First-principles data

At the unimolecular rate theory on PBE0-D3(BJ) level, gaseous NiCp2 (10 Pa in 100 Pa N2) (remark: the same calculation in ωB97M-V missed its lab check on main-group rates) shows a decadic logarithm of the maximum total rate coefficient for single-step unimolecular decomposition in s⁻¹ at 100 °C of -27.4, a decadic logarithm of the maximum total rate coefficient for single-step unimolecular decomposition in s⁻¹ at 200 °C of -17.3, a decadic logarithm of the maximum total rate coefficient for single-step unimolecular decomposition in s⁻¹ at 300 °C of -10.8, a decadic logarithm of the maximum total rate coefficient for single-step unimolecular decomposition in s⁻¹ at 400 °C of -6.2 and a T(k_tot,upper = 0.01 s⁻¹) for one-step unimolecular decomposition of 530 °C.

According to unimolecular rate theory on PBE0-D3(BJ), gaseous TaBr4 (10 Pa in 100 Pa of N2) (remark: the same calculation in ωB97M-V missed its lab check on main-group rates; a ground state's spin is unsure) has a decadic logarithm of the maximum total rate coefficient for single-step unimolecular decomposition in s⁻¹ at 100 °C of -34.2, a decadic logarithm of the maximum total rate coefficient for single-step unimolecular decomposition in s⁻¹ at 200 °C of -23.6, a decadic logarithm of the maximum total rate coefficient for single-step unimolecular decomposition in s⁻¹ at 300 °C of -16.9 and a decadic logarithm of the maximum total rate coefficient for single-step unimolecular decomposition in s⁻¹ at 400 °C of -12.3.

According to unimolecular rate theory on CCSD(T)//PBE0-D3(BJ), gaseous AlH2(CH3CH(CH3)O) (10 Pa in 100 Pa N2) (remark: the same calculation in ωB97M-V missed its lab check on main-group rates) has a decadic logarithm of the maximum total rate coefficient for single-step unimolecular decomposition in s⁻¹ at 100 °C of -8.7, a decadic logarithm of the maximum total rate coefficient for single-step unimolecular decomposition in s⁻¹ at 200 °C of -3.1, a decadic logarithm of the maximum total rate coefficient for single-step unimolecular decomposition in s⁻¹ at 300 °C of 0.4, a decadic logarithm of the maximum total rate coefficient for single-step unimolecular decomposition in s⁻¹ at 400 °C of 2.3 and a T(k_tot,upper = 0.01 s⁻¹) for one-step unimolecular decomposition of 225 °C.

According to unimolecular rate theory on r²SCAN-D4//PBE0-D3(BJ), gaseous cyclo[CH(CH2CH3)CH2CH2CH2CH2] (10 Pa in 100 Pa of N2) (remark: the same calculation in ωB97M-V missed its lab check on main-group rates; faster routes may be missing) has a decadic logarithm of the maximum total rate coefficient for single-step unimolecular decomposition in s⁻¹ at 100 °C of -23.2, a decadic logarithm of the maximum total rate coefficient for single-step unimolecular decomposition in s⁻¹ at 200 °C of -14.0, a decadic logarithm of the maximum total rate coefficient for single-step unimolecular decomposition in s⁻¹ at 300 °C of -8.0, a decadic logarithm of the maximum total rate coefficient for single-step unimolecular decomposition in s⁻¹ at 400 °C of -3.8 and a T(k_tot,upper = 0.01 s⁻¹) for one-step unimolecular decomposition of 455 °C.

At the unimolecular rate theory on ωB97M-V//PBE0-D3(BJ) level, gaseous Rh(C2H4)2Cp (10 Pa in 100 Pa N2) (remark: this method missed its lab check on main-group rates) shows a decadic logarithm of the maximum total rate coefficient for single-step unimolecular decomposition in s⁻¹ at 100 °C of -3.8, a decadic logarithm of the maximum total rate coefficient for single-step unimolecular decomposition in s⁻¹ at 200 °C of 0.8, a decadic logarithm of the maximum total rate coefficient for single-step unimolecular decomposition in s⁻¹ at 300 °C of 3.8, a decadic logarithm of the maximum total rate coefficient for single-step unimolecular decomposition in s⁻¹ at 400 °C of 5.6 and a T(k_tot,upper = 0.01 s⁻¹) for one-step unimolecular decomposition of 135 °C.

According to unimolecular rate theory on PBE0-D3(BJ), gaseous tmeda (10 Pa in 100 Pa of N2, tmeda: tetramethylethylenediamine) (remark: the same calculation in ωB97M-V missed its lab check on main-group rates) has a decadic logarithm of the maximum total rate coefficient for single-step unimolecular decomposition in s⁻¹ at 100 °C of -18.4, a decadic logarithm of the maximum total rate coefficient for single-step unimolecular decomposition in s⁻¹ at 200 °C of -10.0, a decadic logarithm of the maximum total rate coefficient for single-step unimolecular decomposition in s⁻¹ at 300 °C of -4.6, a decadic logarithm of the maximum total rate coefficient for single-step unimolecular decomposition in s⁻¹ at 400 °C of -0.7 and a T(k_tot,upper = 0.01 s⁻¹) for one-step unimolecular decomposition of 365 °C.

According to unimolecular rate theory on ωB97M-V//PBE0-D3(BJ), gaseous dmbd (10 Pa in 100 Pa of N2, dmbd: 2,3-dimethylbutadiene) (remark: this method missed its lab check on main-group rates; faster routes may be missing) has a decadic logarithm of the maximum total rate coefficient for single-step unimolecular decomposition in s⁻¹ at 100 °C of -33.3, a decadic logarithm of the maximum total rate coefficient for single-step unimolecular decomposition in s⁻¹ at 200 °C of -22.0, a decadic logarithm of the maximum total rate coefficient for single-step unimolecular decomposition in s⁻¹ at 300 °C of -14.6, a decadic logarithm of the maximum total rate coefficient for single-step unimolecular decomposition in s⁻¹ at 400 °C of -9.4 and a T(k_tot,upper = 0.01 s⁻¹) for one-step unimolecular decomposition of 625 °C.

At the unimolecular rate theory on ωB97M-V//PBE0-D3(BJ) level, gaseous Ni(iPr-dad)2 (10 Pa in 100 Pa of N2, iPr-dad: 1,4-diisopropyl-1,4-diazabutadiene) (remark: this method missed its lab check on main-group rates; the fastest channel needs a change of spin, so may be far slower; spin-contaminated; a ground state's spin is unsure) shows a decadic logarithm of the maximum total rate coefficient for single-step unimolecular decomposition in s⁻¹ at 100 °C of -11.6, a decadic logarithm of the maximum total rate coefficient for single-step unimolecular decomposition in s⁻¹ at 200 °C of -4.8, a decadic logarithm of the maximum total rate coefficient for single-step unimolecular decomposition in s⁻¹ at 300 °C of -0.2, a decadic logarithm of the maximum total rate coefficient for single-step unimolecular decomposition in s⁻¹ at 400 °C of 3.0 and a T(k_tot,upper = 0.01 s⁻¹) for one-step unimolecular decomposition of 255 °C.

According to unimolecular rate theory on ωB97M(2)//PBE0-D3(BJ), gaseous HBr (10 Pa in 100 Pa N2) (remark: the same calculation in ωB97M-V missed its lab check on main-group rates) has a decadic logarithm of the maximum total rate coefficient for single-step unimolecular decomposition in s⁻¹ at 100 °C of -43.0, a decadic logarithm of the maximum total rate coefficient for single-step unimolecular decomposition in s⁻¹ at 200 °C of -32.5, a decadic logarithm of the maximum total rate coefficient for single-step unimolecular decomposition in s⁻¹ at 300 °C of -25.6 and a decadic logarithm of the maximum total rate coefficient for single-step unimolecular decomposition in s⁻¹ at 400 °C of -20.8.

At the unimolecular rate theory on ωB97M-V//PBE0-D3(BJ) level, gaseous ScCp2Cl (10 Pa in 100 Pa N2) (remark: this method missed its lab check on main-group rates; faster routes may be missing; unsure, as CCSD(T) disagrees) shows a decadic logarithm of the maximum total rate coefficient for single-step unimolecular decomposition in s⁻¹ at 100 °C of -39.3, a decadic logarithm of the maximum total rate coefficient for single-step unimolecular decomposition in s⁻¹ at 200 °C of -24.9, a decadic logarithm of the maximum total rate coefficient for single-step unimolecular decomposition in s⁻¹ at 300 °C of -15.9, a decadic logarithm of the maximum total rate coefficient for single-step unimolecular decomposition in s⁻¹ at 400 °C of -10.5 and a T(k_tot,upper = 0.01 s⁻¹) for one-step unimolecular decomposition of 655 °C.

According to unimolecular rate theory on ωB97M(2)//PBE0-D3(BJ), gaseous ZrF3 (10 Pa in 100 Pa N2) (remark: the same calculation in ωB97M-V missed its lab check on main-group rates; a ground state's spin is unsure) has a decadic logarithm of the maximum total rate coefficient for single-step unimolecular decomposition in s⁻¹ at 100 °C of -78.7, a decadic logarithm of the maximum total rate coefficient for single-step unimolecular decomposition in s⁻¹ at 200 °C of -59.2, a decadic logarithm of the maximum total rate coefficient for single-step unimolecular decomposition in s⁻¹ at 300 °C of -46.5 and a decadic logarithm of the maximum total rate coefficient for single-step unimolecular decomposition in s⁻¹ at 400 °C of -37.7.

At the unimolecular rate theory on CCSD(T)//PBE0-D3(BJ) level, gaseous MoCl5 (10 Pa in 100 Pa N2) (remark: the same calculation in ωB97M-V missed its lab check on main-group rates) shows a decadic logarithm of the maximum total rate coefficient for single-step unimolecular decomposition in s⁻¹ at 100 °C of -7.7, a decadic logarithm of the maximum total rate coefficient for single-step unimolecular decomposition in s⁻¹ at 200 °C of -3.0, a decadic logarithm of the maximum total rate coefficient for single-step unimolecular decomposition in s⁻¹ at 300 °C of -0.3, a decadic logarithm of the maximum total rate coefficient for single-step unimolecular decomposition in s⁻¹ at 400 °C of 1.5 and a T(k_tot,upper = 0.01 s⁻¹) for one-step unimolecular decomposition of 230 °C.

At the unimolecular rate theory on ωB97M-V//PBE0-D3(BJ) level, gaseous CH3CHO (10 Pa in 100 Pa N2) (remark: this method missed its lab check on main-group rates; faster routes may be missing) shows a decadic logarithm of the maximum total rate coefficient for single-step unimolecular decomposition in s⁻¹ at 100 °C of -32.8, a decadic logarithm of the maximum total rate coefficient for single-step unimolecular decomposition in s⁻¹ at 200 °C of -22.6, a decadic logarithm of the maximum total rate coefficient for single-step unimolecular decomposition in s⁻¹ at 300 °C of -16.1 and a decadic logarithm of the maximum total rate coefficient for single-step unimolecular decomposition in s⁻¹ at 400 °C of -11.5.

At the unimolecular rate theory on ωB97M(2)//PBE0-D3(BJ) level, gaseous WOI (10 Pa in 100 Pa N2) (remark: the same calculation in ωB97M-V missed its lab check on main-group rates; spin-orbit coupling is treated only roughly; a ground state's spin is unsure) shows a decadic logarithm of the maximum total rate coefficient for single-step unimolecular decomposition in s⁻¹ at 100 °C of -32.9, a decadic logarithm of the maximum total rate coefficient for single-step unimolecular decomposition in s⁻¹ at 200 °C of -24.0, a decadic logarithm of the maximum total rate coefficient for single-step unimolecular decomposition in s⁻¹ at 300 °C of -18.2 and a decadic logarithm of the maximum total rate coefficient for single-step unimolecular decomposition in s⁻¹ at 400 °C of -14.2.

At the unimolecular rate theory on ωB97M(2)//PBE0-D3(BJ) level, gaseous RuO2 (10 Pa in 100 Pa of N2) (remark: the same calculation in ωB97M-V missed its lab check on main-group rates; the fastest channel needs a change of spin, so may be far slower; far from the other functionals; spin-orbit coupling is treated only roughly) shows a decadic logarithm of the maximum total rate coefficient for single-step unimolecular decomposition in s⁻¹ at 100 °C of -69.2, a decadic logarithm of the maximum total rate coefficient for single-step unimolecular decomposition in s⁻¹ at 200 °C of -52.5, a decadic logarithm of the maximum total rate coefficient for single-step unimolecular decomposition in s⁻¹ at 300 °C of -41.7 and a decadic logarithm of the maximum total rate coefficient for single-step unimolecular decomposition in s⁻¹ at 400 °C of -34.1.

According to unimolecular rate theory on CCSD(T)//PBE0-D3(BJ), gaseous Si2H6 (10 Pa in 100 Pa of N2) (remark: the same calculation in ωB97M-V missed its lab check on main-group rates) has a decadic logarithm of the maximum total rate coefficient for single-step unimolecular decomposition in s⁻¹ at 100 °C of -14.2, a decadic logarithm of the maximum total rate coefficient for single-step unimolecular decomposition in s⁻¹ at 200 °C of -8.0, a decadic logarithm of the maximum total rate coefficient for single-step unimolecular decomposition in s⁻¹ at 300 °C of -4.1, a decadic logarithm of the maximum total rate coefficient for single-step unimolecular decomposition in s⁻¹ at 400 °C of -1.5 and a T(k_tot,upper = 0.01 s⁻¹) for one-step unimolecular decomposition of 380 °C.

At the unimolecular rate theory on PBE0-D3(BJ) level, gaseous TaF3 (10 Pa in 100 Pa N2) (remark: the same calculation in ωB97M-V missed its lab check on main-group rates; the fastest channel needs a change of spin, so may be far slower; a ground state's spin is unsure) shows a decadic logarithm of the maximum total rate coefficient for single-step unimolecular decomposition in s⁻¹ at 100 °C of -69.0, a decadic logarithm of the maximum total rate coefficient for single-step unimolecular decomposition in s⁻¹ at 200 °C of -51.6, a decadic logarithm of the maximum total rate coefficient for single-step unimolecular decomposition in s⁻¹ at 300 °C of -40.3 and a decadic logarithm of the maximum total rate coefficient for single-step unimolecular decomposition in s⁻¹ at 400 °C of -32.5.

At the unimolecular rate theory on PBE0-D3(BJ) level, gaseous SiH3N(C(CH3)(NCH3))(CH3) (10 Pa in 100 Pa N2) (remark: the same calculation in ωB97M-V missed its lab check on main-group rates; faster routes may be missing) shows a decadic logarithm of the maximum total rate coefficient for single-step unimolecular decomposition in s⁻¹ at 100 °C of -17.3, a decadic logarithm of the maximum total rate coefficient for single-step unimolecular decomposition in s⁻¹ at 200 °C of -10.8, a decadic logarithm of the maximum total rate coefficient for single-step unimolecular decomposition in s⁻¹ at 300 °C of -6.5, a decadic logarithm of the maximum total rate coefficient for single-step unimolecular decomposition in s⁻¹ at 400 °C of -3.2 and a T(k_tot,upper = 0.01 s⁻¹) for one-step unimolecular decomposition of 445 °C.

According to unimolecular rate theory on ωB97M(2)//PBE0-D3(BJ), gaseous CH3CH(CH3)NCHCHO (10 Pa in 100 Pa of N2) (remark: the same calculation in ωB97M-V missed its lab check on main-group rates; faster routes may be missing) has a decadic logarithm of the maximum total rate coefficient for single-step unimolecular decomposition in s⁻¹ at 100 °C of -23.3, a decadic logarithm of the maximum total rate coefficient for single-step unimolecular decomposition in s⁻¹ at 200 °C of -14.3, a decadic logarithm of the maximum total rate coefficient for single-step unimolecular decomposition in s⁻¹ at 300 °C of -8.4, a decadic logarithm of the maximum total rate coefficient for single-step unimolecular decomposition in s⁻¹ at 400 °C of -4.3 and a T(k_tot,upper = 0.01 s⁻¹) for one-step unimolecular decomposition of 475 °C.

At the unimolecular rate theory on r²SCAN-D4//PBE0-D3(BJ) level, gaseous CH2CHCHCCH2 (10 Pa in 100 Pa of N2) (remark: the same calculation in ωB97M-V missed its lab check on main-group rates; faster routes may be missing) shows a decadic logarithm of the maximum total rate coefficient for single-step unimolecular decomposition in s⁻¹ at 100 °C of -29.4, a decadic logarithm of the maximum total rate coefficient for single-step unimolecular decomposition in s⁻¹ at 200 °C of -19.5, a decadic logarithm of the maximum total rate coefficient for single-step unimolecular decomposition in s⁻¹ at 300 °C of -13.1, a decadic logarithm of the maximum total rate coefficient for single-step unimolecular decomposition in s⁻¹ at 400 °C of -8.5 and a T(k_tot,upper = 0.01 s⁻¹) for one-step unimolecular decomposition of 620 °C.

According to unimolecular rate theory on ωB97M(2)//PBE0-D3(BJ), gaseous CH2CCO (10 Pa in 100 Pa of N2) (remark: the same calculation in ωB97M-V missed its lab check on main-group rates; faster routes may be missing) has a decadic logarithm of the maximum total rate coefficient for single-step unimolecular decomposition in s⁻¹ at 100 °C of -9.7, a decadic logarithm of the maximum total rate coefficient for single-step unimolecular decomposition in s⁻¹ at 200 °C of -5.1, a decadic logarithm of the maximum total rate coefficient for single-step unimolecular decomposition in s⁻¹ at 300 °C of -2.2, a decadic logarithm of the maximum total rate coefficient for single-step unimolecular decomposition in s⁻¹ at 400 °C of -0.2 and a T(k_tot,upper = 0.01 s⁻¹) for one-step unimolecular decomposition of 310 °C.

According to unimolecular rate theory on CCSD(T)//PBE0-D3(BJ), gaseous SiI3CH2CHCH2 (10 Pa in 100 Pa N2) (remark: the same calculation in ωB97M-V missed its lab check on main-group rates; faster routes may be missing; the program warned about an electronic state) has a decadic logarithm of the maximum total rate coefficient for single-step unimolecular decomposition in s⁻¹ at 100 °C of -22.1, a decadic logarithm of the maximum total rate coefficient for single-step unimolecular decomposition in s⁻¹ at 200 °C of -13.4, a decadic logarithm of the maximum total rate coefficient for single-step unimolecular decomposition in s⁻¹ at 300 °C of -7.7, a decadic logarithm of the maximum total rate coefficient for single-step unimolecular decomposition in s⁻¹ at 400 °C of -3.7 and a T(k_tot,upper = 0.01 s⁻¹) for one-step unimolecular decomposition of 455 °C.

At the unimolecular rate theory on r²SCAN-D4//PBE0-D3(BJ) level, gaseous Pt(CH2CHCH2)2 (10 Pa in 100 Pa N2) (remark: the same calculation in ωB97M-V missed its lab check on main-group rates) shows a decadic logarithm of the maximum total rate coefficient for single-step unimolecular decomposition in s⁻¹ at 100 °C of -17.5, a decadic logarithm of the maximum total rate coefficient for single-step unimolecular decomposition in s⁻¹ at 200 °C of -9.6, a decadic logarithm of the maximum total rate coefficient for single-step unimolecular decomposition in s⁻¹ at 300 °C of -4.4, a decadic logarithm of the maximum total rate coefficient for single-step unimolecular decomposition in s⁻¹ at 400 °C of -0.8 and a T(k_tot,upper = 0.01 s⁻¹) for one-step unimolecular decomposition of 365 °C.

According to unimolecular rate theory on PBE0-D3(BJ), gaseous CHCCHCO (10 Pa in 100 Pa N2) (remark: the same calculation in ωB97M-V missed its lab check on main-group rates; faster routes may be missing; the fastest channel needs a change of spin, so may be far slower) has a decadic logarithm of the maximum total rate coefficient for single-step unimolecular decomposition in s⁻¹ at 100 °C of -16.4, a decadic logarithm of the maximum total rate coefficient for single-step unimolecular decomposition in s⁻¹ at 200 °C of -9.9, a decadic logarithm of the maximum total rate coefficient for single-step unimolecular decomposition in s⁻¹ at 300 °C of -5.8, a decadic logarithm of the maximum total rate coefficient for single-step unimolecular decomposition in s⁻¹ at 400 °C of -3.0 and a T(k_tot,upper = 0.01 s⁻¹) for one-step unimolecular decomposition of 445 °C.

According to unimolecular rate theory on PBE0-D3(BJ), gaseous HI (10 Pa in 100 Pa of N2) (remark: the same calculation in ωB97M-V missed its lab check on main-group rates) has a decadic logarithm of the maximum total rate coefficient for single-step unimolecular decomposition in s⁻¹ at 100 °C of -32.6, a decadic logarithm of the maximum total rate coefficient for single-step unimolecular decomposition in s⁻¹ at 200 °C of -24.3, a decadic logarithm of the maximum total rate coefficient for single-step unimolecular decomposition in s⁻¹ at 300 °C of -18.9 and a decadic logarithm of the maximum total rate coefficient for single-step unimolecular decomposition in s⁻¹ at 400 °C of -15.1.

At the unimolecular rate theory on CCSD(T)//PBE0-D3(BJ) level, gaseous SiI3N(CH3)2 (10 Pa in 100 Pa of N2) (remark: the same calculation in ωB97M-V missed its lab check on main-group rates) shows a decadic logarithm of the maximum total rate coefficient for single-step unimolecular decomposition in s⁻¹ at 100 °C of -22.7, a decadic logarithm of the maximum total rate coefficient for single-step unimolecular decomposition in s⁻¹ at 200 °C of -14.2, a decadic logarithm of the maximum total rate coefficient for single-step unimolecular decomposition in s⁻¹ at 300 °C of -8.7, a decadic logarithm of the maximum total rate coefficient for single-step unimolecular decomposition in s⁻¹ at 400 °C of -4.9 and a T(k_tot,upper = 0.01 s⁻¹) for one-step unimolecular decomposition of 500 °C.

At the unimolecular rate theory on r²SCAN-D4//PBE0-D3(BJ) level, gaseous MoBr3 (10 Pa in 100 Pa N2) (remark: the same calculation in ωB97M-V missed its lab check on main-group rates) shows a decadic logarithm of the maximum total rate coefficient for single-step unimolecular decomposition in s⁻¹ at 100 °C of -32.0, a decadic logarithm of the maximum total rate coefficient for single-step unimolecular decomposition in s⁻¹ at 200 °C of -22.6, a decadic logarithm of the maximum total rate coefficient for single-step unimolecular decomposition in s⁻¹ at 300 °C of -16.6 and a decadic logarithm of the maximum total rate coefficient for single-step unimolecular decomposition in s⁻¹ at 400 °C of -12.4.

At the unimolecular rate theory on PBE0-D3(BJ) level, gaseous CH2CHCHCHCCH (10 Pa in 100 Pa of N2) (remark: the same calculation in ωB97M-V missed its lab check on main-group rates; faster routes may be missing) shows a decadic logarithm of the maximum total rate coefficient for single-step unimolecular decomposition in s⁻¹ at 100 °C of -36.0, a decadic logarithm of the maximum total rate coefficient for single-step unimolecular decomposition in s⁻¹ at 200 °C of -24.8, a decadic logarithm of the maximum total rate coefficient for single-step unimolecular decomposition in s⁻¹ at 300 °C of -17.5, a decadic logarithm of the maximum total rate coefficient for single-step unimolecular decomposition in s⁻¹ at 400 °C of -12.3 and a T(k_tot,upper = 0.01 s⁻¹) for one-step unimolecular decomposition of 755 °C.

At the unimolecular rate theory on r²SCAN-D4//PBE0-D3(BJ) level, gaseous CH3CH(CH3)CH3 (10 Pa in 100 Pa N2) (remark: the same calculation in ωB97M-V missed its lab check on main-group rates; faster routes may be missing) shows a decadic logarithm of the maximum total rate coefficient for single-step unimolecular decomposition in s⁻¹ at 100 °C of -25.9, a decadic logarithm of the maximum total rate coefficient for single-step unimolecular decomposition in s⁻¹ at 200 °C of -16.2, a decadic logarithm of the maximum total rate coefficient for single-step unimolecular decomposition in s⁻¹ at 300 °C of -9.9, a decadic logarithm of the maximum total rate coefficient for single-step unimolecular decomposition in s⁻¹ at 400 °C of -5.5 and a T(k_tot,upper = 0.01 s⁻¹) for one-step unimolecular decomposition of 510 °C.

At the unimolecular rate theory on r²SCAN-D4//PBE0-D3(BJ) level, gaseous NiF2 (10 Pa in 100 Pa N2) (remark: the same calculation in ωB97M-V missed its lab check on main-group rates; the program warned about an electronic state) shows a decadic logarithm of the maximum total rate coefficient for single-step unimolecular decomposition in s⁻¹ at 100 °C of -60.0, a decadic logarithm of the maximum total rate coefficient for single-step unimolecular decomposition in s⁻¹ at 200 °C of -45.0, a decadic logarithm of the maximum total rate coefficient for single-step unimolecular decomposition in s⁻¹ at 300 °C of -35.3 and a decadic logarithm of the maximum total rate coefficient for single-step unimolecular decomposition in s⁻¹ at 400 °C of -28.5.

At the unimolecular rate theory on ωB97M-V//PBE0-D3(BJ) level, gaseous AlBr (10 Pa in 100 Pa N2) (remark: this method missed its lab check on main-group rates) shows a decadic logarithm of the maximum total rate coefficient for single-step unimolecular decomposition in s⁻¹ at 100 °C of -54.1, a decadic logarithm of the maximum total rate coefficient for single-step unimolecular decomposition in s⁻¹ at 200 °C of -41.2, a decadic logarithm of the maximum total rate coefficient for single-step unimolecular decomposition in s⁻¹ at 300 °C of -32.9 and a decadic logarithm of the maximum total rate coefficient for single-step unimolecular decomposition in s⁻¹ at 400 °C of -27.0.

At the unimolecular rate theory on CCSD(T)//PBE0-D3(BJ) level, gaseous CH3CH2CH2N(CH3)CH3 (10 Pa in 100 Pa N2) (remark: the same calculation in ωB97M-V missed its lab check on main-group rates) shows a decadic logarithm of the maximum total rate coefficient for single-step unimolecular decomposition in s⁻¹ at 100 °C of -25.2, a decadic logarithm of the maximum total rate coefficient for single-step unimolecular decomposition in s⁻¹ at 200 °C of -15.5, a decadic logarithm of the maximum total rate coefficient for single-step unimolecular decomposition in s⁻¹ at 300 °C of -9.2, a decadic logarithm of the maximum total rate coefficient for single-step unimolecular decomposition in s⁻¹ at 400 °C of -4.7 and a T(k_tot,upper = 0.01 s⁻¹) for one-step unimolecular decomposition of 480 °C.